Simulation summary

Within r2SCAN, tetragonal SrMg$_{2}$InSn [I4mm, no. 107] (+1.8% shear, axes [110] and [001]) is found to have a lowest optical phonon at the zone centre (negative if imaginary) of 73.06 cm⁻¹.
Within r²SCAN+D3(BJ), tetragonal NaMg$_{2}$AlS$_{4}$ [I$\bar{4}$2m, no. 121] ((100) biaxial strain, ε = +2.4%) is found to have a lowest optical phonon at the zone centre (negative if imaginary) of 114.5 cm⁻¹, a mean electronic relative permittivity of 3.739 and a long-wavelength refractive index (mean over directions) of 1.933.
cubic V$_{7}$Ru [Im$\bar{3}$m, no. 229] was studied in PBEsol, where its lowest optical phonon at the zone centre (negative if imaginary) equals 199.5 cm⁻¹, its electron-phonon coupling constant λ equals 1.048 and its electrons' mean free path at 300 K equals 2.234 nm.
Within r2SCAN, tetragonal YMoGe [P4/nmm, no. 129] (same cell size and shape as YTaGe) (remark: doubtful) is found to have a lowest optical phonon at the zone centre (negative if imaginary) of 57.27 cm⁻¹.
Within PBEsol, LiIn2SbTe2 [I-4m2] is found to have a lowest optical phonon at the zone centre (negative if imaginary) of 35.33 cm⁻¹.
Within PET-OMat-S (machine-learned potential), trigonal In$_{2}$AlP$_{2}$Sb [P3m1, no. 156] is found to have a lowest optical phonon at the zone centre (negative if imaginary) of 40.35 cm⁻¹.
Within rVV10, trigonal GeP [P$\bar{3}$m1, no. 164] is found to have a lowest optical phonon at the zone centre (negative if imaginary) of 66.41 cm⁻¹.
Within r2SCAN, monoclinic In$_{2}$O$_{3}$ [C2/m, no. 12] is found to have a lowest optical phonon at the zone centre (negative if imaginary) of 67.15 cm⁻¹.
Within SevenNet-l3i5+D3(BJ) (machine-learned potential), tetragonal Ba$_{4}$PBiO [I4mm, no. 107] (+1.5% shear, axes [100] and [001]) is found to have a lowest optical phonon at the zone centre (negative if imaginary) of 32.83 cm⁻¹.
rhombohedral In$_{2}$Al$_{3}$P$_{5}$ [R3m, no. 160] was studied in PBEsol, where its lowest optical phonon at the zone centre (negative if imaginary) equals 42.89 cm⁻¹, its mean electronic relative permittivity equals 9.222, its lattice thermal conductivity across the c axis at 300 K equals 34.89 W/(m K) and its long-wavelength refractive index (mean over directions) equals 3.037.
cubic HfPd$_{3}$ [Pm$\bar{3}$m, no. 221] was studied in HSEsol, where its lowest optical phonon at the zone centre (negative if imaginary) equals 112.2 cm⁻¹.
orthorhombic Zr$_{2}$AgAl [Pmm2, no. 25] was studied in PBEsol, where its lowest optical phonon at the zone centre (negative if imaginary) equals 78.73 cm⁻¹.
trigonal Cd$_{2}$OSe [P3m1, no. 156] (pressure: 1 GPa) was studied in LDA, where its lowest optical phonon at the zone centre (negative if imaginary) equals 23.97 cm⁻¹.
SnGe6Si [R3m] was studied in PBEsol, where its lowest optical phonon at the zone centre (negative if imaginary) equals 46.43 cm⁻¹.
rhombohedral In$_{2}$Al$_{5}$P$_{3}$As$_{4}$ [R3m, no. 160] was studied in r2SCAN, where its lowest optical phonon at the zone centre (negative if imaginary) equals 38.05 cm⁻¹, its mean electronic relative permittivity equals 8.446 and its long-wavelength refractive index (mean over directions) equals 2.906.
tetragonal NbPd$_{2}$ [I4/mmm, no. 139] was studied in PET-OMat-S (machine-learned potential), where its lowest optical phonon at the zone centre (negative if imaginary) equals 147.5 cm⁻¹.
monoclinic Sn$_{4}$SSe$_{2}$Te [P2/m, no. 10] was studied in LDA, where its lowest optical phonon at the zone centre (negative if imaginary) equals -62.99 cm⁻¹.
Within LDA, tetragonal NaCa$_{2}$SbO [P4/mmm, no. 123] is found to have a lowest optical phonon at the zone centre (negative if imaginary) of 127.8 cm⁻¹.
monoclinic Na$_{2}$YInO$_{4}$ [P2/m, no. 10] was studied in PBEsol, where its lowest optical phonon at the zone centre (negative if imaginary) equals 106.1 cm⁻¹, its mean electronic relative permittivity equals 3.836 and its long-wavelength refractive index (mean over directions) equals 1.958.
L12 TiAl3 [Pm-3m] (+4.5% shear strain between [110] and [001]) was studied in EAM (force field), where its lowest optical phonon at the zone centre (negative if imaginary) equals 222.6 cm⁻¹.
Within PET-OMAD-S (machine-learned potential), Pb3SnSTe3 [R3m] (-1% uniaxial strain along [0001]) is found to have a lowest optical phonon at the zone centre (negative if imaginary) of 35.45 cm⁻¹.
YGa3N4 [Pmm2] was studied in BEEF-vdW, where its lowest optical phonon at the zone centre (negative if imaginary) equals 112.4 cm⁻¹.
Within AM05, tetragonal Bi$_{2}$O$_{2}$Se [I4/mmm, no. 139] is found to have a lowest optical phonon at the zone centre (negative if imaginary) of 50.50 cm⁻¹.
Within r²SCAN+D4, monoclinic K$_{4}$H$_{2}$ClBr [P2/m, no. 10] is found to have a lowest optical phonon at the zone centre (negative if imaginary) of 56.94 cm⁻¹, a mean electronic relative permittivity of 2.466 and a long-wavelength refractive index (mean over directions) of 1.570.